Within HSE06-D3(BJ), the band of the O-H stretch of weakly hydrogen-bonded OH bonded to Si (the 3rd highest in wavenumber of 3 such; one mode per cell) at the reacting site after the step O-H* + HfI4 → O-HfI3* + HI on α-cristobalite SiO$_2$(101) slab bearing 4.9 single silanols (≡Si-OH) per square nanometer of surface (1.6 nm² supercell) (remark: such values missed their lab check in r2SCAN+rVV10; the product may have lower forms) is found to have a harmonic wavenumber of 3683 cm-1.